Relaxed structures from a DFT study of interstitial O near the interface of amorphous Al2O3 on amorphous InGa3Zn2O8

They can include metastable forms and reference structures, such as a clean host or a free molecule. Learned potentials proposed many of the starting structures, and made any amorphous part.

A periodic cell (Al52Ga30In10O159Zn20), relaxed in r2SCAN:
271
Lattice="11 0 0 0 11 0 0 0 25.3497" pbc="T T T"
Ga 8.36 3.901 0.242
O 7.87 9.374 0.234
O 0.282 9.907 0.292
In 2.507 3.9 0.443
Zn 7.575 0.33 0.714
Zn 3.606 0.67 0.682
O 5.623 7.192 0.763
Ga 9.586 9.083 0.938
Ga 5.537 5.227 0.964
Ga 3.425 7.338 1.008
O 5.789 3.179 1.215
O 3.681 5.469 1.158
O 8.948 5.459 1.163
In 10.976 6.188 1.245
O 1.507 7.725 1.198
O 8.96 2.813 1.63
O 2.989 2.282 1.674
Zn 10.905 2.868 1.702
O 3.288 10.097 1.727
O 0.355 0.989 1.776
Zn 1.438 9.701 1.913
O 8.985 10.549 2.144
O 6.27 0.329 2.165
O 0.784 4.46 2.312
O 9.864 7.786 2.336
Ga 6.023 2.067 2.619
O 6.003 5.483 2.803
Zn 8.303 6.373 2.786
O 3.921 7.814 2.779
O 7.265 7.974 3.121
Ga 10.287 0.369 3.172
Zn 8.665 3.624 3.316
Ga 5.619 7.269 3.301
Ga 2.809 1.991 3.452
Ga 3.844 9.845 3.451
In 7.287 9.996 3.461
O 0.373 9.82 3.612
O 4.636 2.509 3.866
Zn 4.777 4.543 3.911
O 0.959 6.716 3.873
O 7.25 2.391 3.97
Ga 10.71 8.058 3.97
O 2.845 0.324 4.127
Ga 1.263 4.809 4.063
O 9.977 1.842 4.293
O 8.701 5.202 4.324
Zn 2.809 7.123 4.338
O 5.42 9.766 4.384
O 1.732 2.933 4.559
O 3.103 5.189 4.659
O 8.652 10.642 4.942
O 2.966 8.901 5.048
O 5.152 7.206 5.137
Zn 1.606 10.315 5.144
Ga 8.291 1.476 5.252
Ga 5.49 2.398 5.564
O 5.894 4.218 5.629
O 10.036 7.968 5.65
O 0.511 4.691 5.806
Zn 10.672 2.915 5.851
Ga 4.662 8.85 5.967
O 6.649 1.109 6.174
In 7.791 4.967 6.237
Zn 4.805 5.843 6.383
O 8.745 2.836 6.522
In 2.428 3.83 6.497
Zn 10.735 6.294 6.611
O 4.017 2.393 6.705
In 9.066 9.508 6.699
O 0.543 10.266 6.701
O 4.543 10.446 6.984
O 7.042 9.092 7.198
O 0.917 2.452 7.421
O 9.186 5.696 7.511
O 1.319 7.024 7.497
Ga 6.32 10.766 7.49
O 6.298 5.995 7.641
Zn 1.459 0.591 7.733
O 3.632 5.053 7.699
O 4.215 8.035 7.764
Ga 0.828 8.72 7.779
O 8.724 0.192 8.099
Ga 4.394 1.887 8.42
In 7.995 2.216 8.498
O 10.084 8.83 8.485
Zn 2.906 6.686 8.649
Ga 3.832 9.765 8.632
O 6.082 1.189 8.732
In 6.152 7.781 8.826
O 3.09 0.702 8.857
Ga 5.404 4.794 8.911
O 2.017 9.448 8.933
O 7.085 3.991 9.094
Ga 0.315 2.721 9.186
Zn 8.73 5.15 9.295
O 5.51 9.743 9.537
O 9.611 3.215 9.553
O 4.437 3.264 9.637
O 0.191 0.838 9.657
O 1.567 3.921 9.803
Ga 9.525 10.912 9.789
O 4.769 6.272 9.882
Ga 9.497 7.872 9.938
O 7.793 7.186 9.98
Zn 1.854 10.995 10.329
O 10.139 6.228 10.363
Zn 6.25 0.265 10.579
O 8.175 1.006 10.581
O 2.241 6.859 10.708
Ga 3.02 3.263 10.793
O 9.733 9.454 10.998
In 0.765 5.348 11.219
O 2.98 9.802 11.312
O 2.383 1.676 11.471
Ga 4.083 6.31 11.617
In 9.144 2.588 11.688
Zn 7.808 6.31 11.805
Ga 2.165 8.329 11.932
O 3.376 4.578 12.042
O 5.271 1.034 12.07
O 10.998 3.505 12.085
O 5.811 7.965 12.058
O 8.219 4.46 12.154
O 5.87 6.48 12.366
Zn 3.626 0.179 12.511
O 10.26 1.029 12.81
Ga 1.028 1.535 12.778
Ga 9.822 9.115 12.859
O 3.37 7.411 13.01
O 8.435 7.859 13.006
O 0.586 8.33 12.982
O 0.654 5.646 13.311
Ga 6.19 1.802 13.438
O 1.933 0.039 13.495
Ga 6.753 8.52 13.57
O 8.031 2.107 13.652
O 5.993 3.643 13.651
Zn 4.148 4.165 13.741
Al 7.826 4.073 13.837
Al 0.16 4.057 13.862
O 6.681 10.303 13.857
O 1.372 2.768 14.043
Al 0.725 7.073 14.282
O 9.707 10.031 14.45
Ga 9.447 0.951 14.6
O 9.538 4.018 14.6
O 7.513 5.612 14.777
Al 3.745 7.52 14.794
O 4.222 5.736 15.004
O 5.807 7.679 15.027
O 3.4 9.324 15.082
Al 2.034 10.497 15.141
O 5.54 1.431 15.193
O 2.1 6.842 15.31
O 10.351 7.311 15.326
Al 6.524 10.963 15.449
O 3.314 3.469 15.513
Al 5.901 5.84 15.588
Al 8.786 6.525 15.707
Al 1.521 2.527 15.818
O 10.578 1.921 15.899
O 0.845 4.312 15.857
Al 2.555 5.158 15.855
O 8.144 0.405 16.001
O 2.353 0.972 16.047
Al 9.983 9.023 15.958
O 0.714 9.686 16.044
O 8.298 8.252 16.088
Al 4.816 2.767 16.192
Al 9.872 3.598 16.383
O 5.86 4.184 16.475
O 5.772 9.832 16.533
Al 6.632 8.249 16.737
Al 4.107 9.378 16.724
O 9.056 5.226 16.923
O 8.166 2.92 16.977
O 4.133 7.666 17.009
O 6.745 6.422 17.153
Al 7.382 4.475 17.351
Al 8.079 1.275 17.538
O 2.662 5.323 17.605
O 4.392 2.007 17.688
O 2.975 10.221 17.656
O 1.643 2.601 17.77
Al 1.218 9.656 17.775
Al 2.78 1.056 17.919
Al 2.955 6.998 18.141
O 10.283 9.158 18.115
O 10.425 3.511 18.198
O 1.497 7.989 18.232
O 6.626 0.657 18.334
Al 1.291 4.367 18.354
O 9.467 0.87 18.542
Al 0.033 1.843 18.541
O 6.942 8.578 18.465
O 1.003 0.249 18.584
O 0.224 5.767 18.596
Al 9.562 5.099 18.949
Al 7.346 6.874 18.929
Al 10.852 7.474 18.957
O 7.602 4.832 19.075
O 9.094 6.908 19.082
Al 5.228 1.601 19.226
Al 6.474 10.101 19.387
Al 9.555 10.279 19.363
O 3.493 0.968 19.68
O 4.827 9.385 19.669
O 3.554 6.825 19.775
O 6.067 2.951 20.138
O 1.982 4.27 20.078
O 6.058 6.479 20.092
O 8.055 10.103 20.238
O 0.581 1.93 20.255
Al 1.09 0.181 20.484
Al 6.245 4.739 20.529
O 5.815 0.502 20.631
Al 5.002 7.861 20.648
O 2.204 9.768 20.599
O 9.876 4.733 20.674
O 0.281 7.532 20.681
Al 3.879 10.505 20.684
Al 3.035 5.524 20.826
O 10.544 10.35 20.785
Al 1.404 3.059 21.26
O 4.464 4.635 21.399
Al 6.665 1.855 21.493
Al 0.13 5.86 21.535
Al 1.823 8.175 21.541
O 6.341 8.603 21.641
O 1.886 6.269 21.933
O 3.685 8.204 21.897
Al 7.704 9.588 21.904
O 8.347 2.365 21.983
O 7.281 4.905 22.038
Al 8.972 4.24 22.154
O 1.109 0.431 22.282
O 2.782 2.476 22.268
O 0.486 3.992 22.404
O 4.013 10.947 22.492
Al 10.726 10.2 22.602
Al 4.221 3.428 22.68
O 9.195 9.073 22.727
O 9.865 6.056 22.769
O 7.199 0.113 22.866
O 5.715 2.493 22.855
O 0.915 8.852 23.048
Al 2.581 0.846 23.058
Al 8.534 1.372 23.47
Al 6.659 5.776 23.461
O 5.083 6.395 23.467
Al 4.294 7.918 23.499
Al 5.471 10.806 23.537
Al 9.323 7.49 23.559
O 10.037 0.491 23.886
O 9.321 3.79 23.957
Al 0.087 3.979 24.084
O 7.658 7.12 24.061
O 5.457 9.15 24.171
O 4.104 3.505 24.442
O 2.96 8.024 24.648
O 2.157 0.568 24.71
Al 5.761 2.608 24.777
O 6.693 4.583 24.84
Al 1.133 8.402 24.791
O 5.172 0.879 24.901
O 7.59 1.927 24.876
O 0.975 5.18 25
O 10.344 7.713 24.997
O 0.552 2.607 25.102
Al 6.653 8.2 25.09
Al 0.45 0.762 25.248

A periodic cell (Al52Ga30In10O159Zn20, charge +1, net moment 1 μB), relaxed in r2SCAN:
271
Lattice="11 0 0 0 11 0 0 0 25.3497" pbc="T T T"
Ga 8.369 3.893 0.218
O 7.875 9.385 0.21
O 0.281 9.912 0.263
In 2.49 3.911 0.449
Zn 7.599 0.356 0.722
Zn 3.605 0.686 0.698
O 5.6 7.168 0.717
Ga 9.587 9.094 0.927
Ga 5.527 5.217 0.963
Ga 3.409 7.33 1.017
O 8.955 5.452 1.137
O 5.767 3.196 1.204
O 3.67 5.464 1.177
O 1.501 7.737 1.205
In 10.98 6.188 1.259
O 8.97 2.809 1.6
O 2.985 2.296 1.663
Zn 10.909 2.857 1.713
O 3.3 10.071 1.676
O 0.36 0.98 1.76
Zn 1.44 9.749 1.891
O 6.258 0.356 2.14
O 8.982 10.567 2.101
O 0.804 4.449 2.291
O 9.848 7.792 2.312
Ga 6.016 2.091 2.611
O 6.013 5.496 2.788
Zn 8.298 6.392 2.766
O 3.928 7.814 2.765
O 7.245 8 3.036
Ga 10.271 0.369 3.16
Zn 8.671 3.674 3.265
Ga 5.62 7.274 3.297
Ga 2.814 2.022 3.44
Ga 3.852 9.843 3.404
In 7.267 10.011 3.417
O 0.368 9.828 3.573
O 0.957 6.712 3.804
O 7.263 2.449 3.917
O 4.633 2.541 3.854
Zn 4.768 4.575 3.888
Ga 10.721 8.064 3.926
Ga 1.263 4.818 4.05
O 2.865 0.338 4.055
O 9.999 1.875 4.235
O 8.699 5.232 4.3
Zn 2.79 7.138 4.315
O 5.415 9.787 4.359
O 1.741 2.953 4.553
O 3.102 5.214 4.663
O 8.659 10.693 4.844
O 2.952 8.92 4.994
O 5.158 7.231 5.117
Zn 1.623 10.366 5.078
Ga 8.303 1.528 5.18
Ga 5.466 2.456 5.557
O 5.876 4.264 5.603
O 10.017 7.972 5.583
Zn 10.697 2.924 5.804
O 0.505 4.718 5.782
Ga 4.63 8.868 5.931
O 6.648 1.165 6.101
In 7.78 4.969 6.222
Zn 4.771 5.878 6.361
O 8.763 2.865 6.453
In 2.43 3.874 6.498
Zn 10.703 6.308 6.593
In 9.04 9.521 6.574
O 0.577 10.322 6.621
O 4.025 2.436 6.724
O 4.501 10.467 6.949
O 7 9.147 7.074
Ga 6.283 10.815 7.347
O 0.952 2.49 7.363
O 1.319 7.059 7.395
O 9.143 5.747 7.496
O 6.283 6.048 7.597
Zn 1.507 0.618 7.685
O 3.628 5.099 7.719
O 4.179 8.052 7.708
Ga 0.858 8.767 7.662
O 8.772 0.212 7.921
O 10.091 8.878 8.329
Ga 4.417 1.909 8.437
In 7.999 2.161 8.399
Zn 2.859 6.743 8.638
Ga 3.818 9.79 8.62
O 6.087 1.138 8.688
In 6.146 7.84 8.677
O 7.061 3.96 8.841
O 3.107 0.73 8.862
Ga 5.394 4.833 8.854
O 2.006 9.467 8.879
Ga 0.31 2.707 9.113
Zn 8.747 5.001 9.248
O 0.246 0.826 9.476
O 9.592 3.123 9.482
O 4.465 3.297 9.643
O 5.439 9.673 9.573
Ga 9.622 10.818 9.56
O 1.547 3.894 9.803
Ga 9.573 7.865 9.774
O 4.843 6.314 9.898
O 7.776 7.564 9.927
O 10.112 6.181 10.112
Zn 1.829 0.023 10.311
O 8.219 0.817 10.444
Zn 6.286 0.168 10.527
O 2.128 6.89 10.584
Ga 3.035 3.293 10.783
O 9.985 9.42 10.787
In 0.708 5.382 11.072
O 2.963 9.849 11.279
O 2.453 1.714 11.514
O 7.955 4.14 11.641
In 9.159 2.258 11.657
Ga 4.353 6.21 11.668
Zn 7.63 7.046 11.745
Ga 2.229 8.299 11.804
O 10.856 3.407 11.993
O 3.373 4.613 12.039
O 5.414 0.931 12.082
O 10.529 0.607 12.359
O 8.636 5.296 12.366
O 6.044 6.109 12.42
Zn 3.719 0.171 12.474
Ga 10.1 9.657 12.648
Ga 1.106 1.466 12.799
O 3.604 7.496 12.833
O 0.677 8.432 12.941
O 8.453 8.403 12.87
Al 7.013 4.799 13.118
O 0.624 5.641 13.169
Ga 6.354 1.634 13.505
O 5.899 3.478 13.463
O 2.071 0.071 13.557
O 8.24 1.794 13.575
Al 0.03 4.053 13.619
Zn 4.082 4.063 13.735
O 1.178 2.788 14.081
Al 0.691 7.092 14.136
O 6.585 10.466 14.112
Ga 7.277 8.793 14.198
O 9.767 10.169 14.44
Al 3.793 7.521 14.641
O 7.399 5.584 14.737
O 9.751 4.293 14.776
Ga 9.303 0.937 14.861
O 4.267 5.755 14.963
O 2.101 6.8 15.131
O 10.226 7.238 15.149
O 5.845 7.755 15.065
O 3.391 9.258 15.093
Al 2.04 10.452 15.175
O 5.578 1.56 15.287
Al 9.068 5.853 15.311
O 3.29 3.476 15.485
Al 6.417 0.082 15.734
Al 5.89 5.945 15.694
Al 9.95 8.965 15.785
O 10.514 1.933 15.948
Al 1.48 2.534 15.858
Al 2.593 5.193 15.868
O 8.178 8.603 15.911
O 0.678 9.583 16.037
O 2.278 0.959 16.066
O 8.089 0.417 16.198
Al 4.796 2.845 16.249
O 0.952 4.29 16.23
Al 9.872 3.566 16.492
O 5.812 4.267 16.555
Al 4.068 9.298 16.741
O 5.705 9.842 16.706
Al 6.665 8.288 16.827
O 8.138 2.93 17.049
O 9.044 5.211 16.973
O 4.18 7.614 17.065
O 6.781 6.482 17.219
Al 7.368 4.504 17.379
O 2.748 5.347 17.625
O 2.908 10.174 17.617
Al 8.069 1.324 17.702
O 4.344 2.017 17.703
O 1.618 2.514 17.847
Al 1.154 9.607 17.787
Al 2.742 1.012 17.926
Al 1.291 4.349 18.198
Al 2.995 6.999 18.179
O 10.293 9.097 18.216
O 10.387 3.465 18.28
O 1.499 7.939 18.25
O 6.585 0.678 18.389
O 7.058 8.604 18.532
O 0.97 0.189 18.633
O 9.467 0.86 18.645
Al 0.04 1.817 18.632
O 0.222 5.723 18.656
Al 10.847 7.43 18.923
Al 9.557 5.039 19.021
Al 7.378 6.872 18.979
O 7.604 4.821 19.114
Al 5.172 1.602 19.241
O 9.126 6.863 19.213
Al 6.475 10.097 19.435
Al 9.553 10.243 19.418
O 3.466 0.929 19.676
O 4.838 9.355 19.687
O 3.579 6.84 19.806
O 1.979 4.238 20.018
O 6.04 2.933 20.149
O 6.064 6.472 20.112
O 0.57 1.879 20.336
O 8.049 10.164 20.308
Al 1.097 0.133 20.519
Al 6.222 4.726 20.53
O 2.24 9.746 20.621
O 5.75 0.483 20.659
O 9.849 4.63 20.745
Al 3.037 5.476 20.722
O 0.307 7.47 20.725
Al 5.013 7.844 20.686
Al 3.92 10.507 20.706
O 10.575 10.244 20.823
Al 1.451 3.046 21.235
O 4.428 4.617 21.381
Al 6.616 1.823 21.509
Al 0.084 5.71 21.608
Al 1.897 8.252 21.616
O 6.353 8.591 21.657
O 1.828 6.324 21.773
O 3.701 8.188 21.947
O 8.305 2.317 21.971
O 7.243 4.879 22.043
Al 7.699 9.584 21.951
O 2.802 2.437 22.248
Al 8.861 4.122 22.151
O 1.118 0.375 22.315
O 0.635 4.057 22.415
O 4.009 10.919 22.519
Al 10.721 10.184 22.65
Al 4.207 3.427 22.686
O 9.873 6.06 22.806
O 9.195 9.06 22.755
O 7.172 0.103 22.891
O 5.699 2.5 22.86
Al 2.586 0.831 23.076
O 0.919 8.824 23.062
O 5.065 6.355 23.426
Al 8.511 1.348 23.479
Al 6.65 5.769 23.47
Al 4.314 7.89 23.544
Al 9.314 7.481 23.592
Al 5.455 10.792 23.577
O 10.022 0.489 23.882
O 9.334 3.747 23.903
Al 0.095 3.989 24.074
O 7.644 7.115 24.066
O 5.458 9.136 24.194
O 4.086 3.522 24.438
O 2.946 7.981 24.642
O 2.159 0.581 24.724
Al 5.746 2.62 24.778
O 6.7 4.57 24.828
Al 1.128 8.388 24.815
O 5.158 0.894 24.904
O 7.58 1.939 24.869
O 0.968 5.201 24.986
O 10.344 7.713 25.008
O 0.55 2.617 25.084
Al 6.663 8.199 25.115
Al 0.451 0.772 25.247

A periodic cell (Al52Ga30In10O159Zn20, net moment 2 μB), relaxed in r2SCAN:
271
Lattice="11 0 0 0 11 0 0 0 25.3497" pbc="T T T"
Ga 8.358 3.88 0.209
O 7.857 9.363 0.235
O 0.285 9.896 0.287
In 2.5 3.877 0.447
Zn 7.562 0.333 0.734
Zn 3.606 0.626 0.695
O 5.584 7.16 0.734
Ga 9.578 9.078 0.938
Ga 5.522 5.211 0.996
O 8.948 5.436 1.134
Ga 3.428 7.316 1.051
O 5.757 3.172 1.209
O 3.663 5.439 1.178
O 1.5 7.712 1.222
In 10.974 6.173 1.263
O 8.96 2.786 1.585
O 2.979 2.246 1.669
Zn 10.901 2.85 1.677
O 3.306 10.027 1.719
O 0.344 0.975 1.762
Zn 1.441 9.691 1.914
O 8.97 10.541 2.133
O 6.249 0.326 2.183
O 0.779 4.432 2.302
O 9.837 7.775 2.324
Ga 5.997 2.072 2.626
Zn 8.272 6.352 2.75
O 5.98 5.48 2.837
O 3.915 7.759 2.842
O 7.237 7.945 3.114
Ga 10.273 0.356 3.165
Zn 8.686 3.597 3.28
Ga 5.606 7.248 3.44
Ga 2.804 1.971 3.453
Ga 3.848 9.774 3.46
In 7.269 9.969 3.458
O 0.363 9.807 3.594
O 7.247 2.413 3.942
O 4.617 2.513 3.876
O 0.912 6.688 3.866
Zn 4.741 4.556 3.952
Ga 10.679 8.048 3.959
O 2.878 0.287 4.097
Ga 1.234 4.77 4.065
O 9.949 1.841 4.261
O 8.698 5.184 4.277
Zn 2.744 7.095 4.415
O 5.421 9.653 4.396
O 1.712 2.892 4.56
O 3.053 5.169 4.659
O 8.64 10.64 4.912
O 2.966 8.871 5.091
Zn 1.616 10.318 5.114
Ga 8.252 1.467 5.221
O 5.168 7.129 5.268
Ga 5.444 2.391 5.582
O 9.972 7.963 5.62
O 5.874 4.207 5.654
Zn 10.676 2.837 5.84
O 0.452 4.647 5.789
Ga 4.656 8.792 6.035
O 6.598 1.064 6.104
In 7.796 4.926 6.179
O 8.705 2.814 6.503
In 2.37 3.831 6.535
Zn 4.79 5.767 6.552
Zn 10.707 6.287 6.574
O 0.526 10.324 6.633
O 3.997 2.404 6.742
In 9.036 9.502 6.678
O 4.529 10.399 7.023
O 7.015 9.07 7.184
O 1.3 7.096 7.335
O 0.918 2.37 7.385
O 9.157 5.669 7.465
Ga 6.316 10.756 7.466
Zn 1.586 0.539 7.721
O 3.458 5.101 7.731
Ga 0.833 8.775 7.684
O 6.302 5.854 7.788
O 4.231 7.984 7.884
O 8.73 0.187 8.054
Ga 4.438 1.91 8.451
In 8.035 2.195 8.492
O 10.123 8.92 8.466
Zn 2.78 6.699 8.648
O 6.123 1.185 8.704
Ga 3.869 9.751 8.71
O 2.018 9.576 8.799
O 3.155 0.741 8.941
In 6.175 7.738 8.89
Ga 0.36 2.663 9.161
Ga 5.623 4.758 9.193
Zn 8.856 5.136 9.291
O 7.245 3.921 9.404
O 9.665 3.168 9.503
O 5.552 9.71 9.581
O 0.215 0.824 9.697
O 4.521 3.278 9.676
O 1.598 3.896 9.69
Ga 9.579 10.858 9.722
O 7.935 7.278 9.888
Ga 9.668 7.875 9.911
O 4.985 6.172 10.167
O 10.279 6.202 10.217
Zn 1.845 10.988 10.348
O 2.031 7.049 10.472
Zn 6.326 0.209 10.597
O 8.234 0.949 10.557
Ga 3.032 3.319 10.739
O 9.9 9.46 10.986
In 0.931 5.392 11.144
O 2.971 9.791 11.297
O 2.388 1.754 11.501
In 9.036 2.654 11.597
Zn 7.886 6.5 11.726
O 3.113 4.737 11.925
Ga 2.277 8.223 11.871
O 5.25 0.935 12.01
O 0.048 3.433 11.95
Ga 4.688 6.214 12.013
O 8.575 4.75 12.096
O 6.18 7.388 12.172
Zn 3.556 0.21 12.472
Ga 0.975 1.677 12.751
Ga 9.965 9.118 12.844
O 10.153 1.272 13.013
O 3.52 7.382 12.975
O 8.629 7.882 13.007
O 0.71 8.323 13.019
O 5.802 5.096 13.166
O 7.627 2.616 13.288
O 0.598 5.66 13.293
Ga 5.962 1.895 13.367
O 1.822 0.148 13.465
Al 0.03 4.068 13.623
Ga 6.867 8.374 13.556
Zn 3.158 4.008 13.707
Al 8.064 4.312 13.707
O 6.803 10.154 13.755
O 4.845 3.223 13.93
O 1.36 2.963 14.078
Al 0.649 7.071 14.316
O 9.857 10.014 14.456
O 9.605 3.925 14.601
Ga 9.712 0.86 14.778
O 7.662 5.677 14.756
Al 3.695 7.512 14.811
Al 5.812 5.623 14.966
O 4.029 5.73 15.029
O 5.776 7.545 14.968
O 3.362 9.358 15.019
Al 1.998 10.54 15.09
O 5.678 1.319 15.157
Al 6.654 10.876 15.311
O 2.017 6.908 15.356
O 10.32 7.31 15.434
O 3.123 3.535 15.763
O 8.24 0.454 15.92
Al 1.521 2.601 15.923
Al 4.82 2.82 15.882
Al 8.7 6.606 15.89
O 2.376 1.019 15.981
O 10.687 1.931 16.016
Al 2.537 5.25 15.995
O 8.239 8.362 16.046
Al 9.982 9.02 16.001
O 0.724 9.739 16.075
O 5.939 4.22 16.187
O 0.804 4.349 16.255
Al 9.937 3.647 16.437
O 5.811 9.807 16.412
Al 4.128 9.477 16.628
Al 6.534 8.159 16.684
O 8.19 2.963 16.962
O 9.131 5.231 16.967
O 4.156 7.772 16.997
Al 7.358 4.552 17.239
O 6.966 6.431 17.151
Al 8.088 1.313 17.483
O 4.504 2.075 17.516
O 3.011 10.295 17.623
O 2.664 5.441 17.727
Al 2.916 1.151 17.82
Al 1.277 9.7 17.767
O 1.656 2.527 17.856
O 10.222 9.113 18.072
Al 3.005 7.112 18.159
O 6.659 0.642 18.28
O 10.417 3.488 18.291
Al 1.236 4.376 18.259
O 1.498 8.039 18.28
O 6.899 8.577 18.419
O 9.446 0.863 18.526
Al 0.044 1.813 18.569
O 0.917 0.172 18.657
O 0.205 5.77 18.742
Al 7.355 6.901 18.91
Al 10.826 7.484 18.896
O 7.583 4.811 19.037
Al 9.517 5.055 18.983
Al 5.291 1.651 19.086
O 9.097 6.91 19.173
Al 6.487 10.099 19.324
Al 9.557 10.272 19.334
O 3.585 1.035 19.56
O 4.853 9.395 19.703
O 3.598 6.896 19.782
O 1.965 4.241 20.026
O 6.064 2.964 20.101
O 6.07 6.49 20.079
O 8.05 10.069 20.221
O 0.547 1.888 20.309
Al 1.055 0.146 20.506
Al 6.25 4.749 20.472
O 5.815 0.516 20.577
O 2.281 9.833 20.625
Al 3.967 10.624 20.634
O 9.801 4.653 20.728
Al 3.032 5.507 20.674
O 0.287 7.582 20.7
Al 5.015 7.872 20.678
O 10.543 10.238 20.789
Al 1.431 3.046 21.222
O 4.414 4.631 21.353
Al 6.608 1.862 21.455
Al 0.066 5.727 21.556
Al 1.906 8.291 21.587
O 1.796 6.354 21.699
O 6.342 8.553 21.701
Al 7.695 9.557 21.891
O 8.299 2.305 21.974
O 7.232 4.875 22.029
O 3.689 8.172 21.953
Al 8.85 4.111 22.139
O 2.783 2.429 22.231
O 1.077 0.388 22.31
O 0.607 4.062 22.394
O 4.031 10.959 22.473
Al 10.701 10.171 22.631
Al 4.196 3.428 22.651
O 9.183 9.05 22.735
O 5.692 2.496 22.832
O 9.894 6.087 22.789
O 7.174 0.06 22.871
Al 2.573 0.817 23.05
O 0.926 8.839 23.06
Al 8.479 1.296 23.464
Al 6.639 5.754 23.466
O 5.053 6.336 23.457
Al 4.298 7.871 23.546
Al 9.304 7.479 23.588
Al 5.458 10.772 23.55
O 10.002 0.458 23.887
O 9.325 3.776 23.901
Al 0.091 3.987 24.058
O 7.639 7.095 24.077
O 5.432 9.127 24.205
O 4.073 3.491 24.416
O 2.162 0.55 24.708
O 2.943 7.967 24.666
Al 5.733 2.605 24.765
O 6.685 4.554 24.835
Al 1.13 8.378 24.815
O 5.162 0.867 24.897
O 7.568 1.913 24.858
O 0.968 5.174 25
O 10.339 7.71 25.01
O 0.543 2.595 25.061
Al 6.642 8.182 25.112
Al 0.449 0.748 25.24
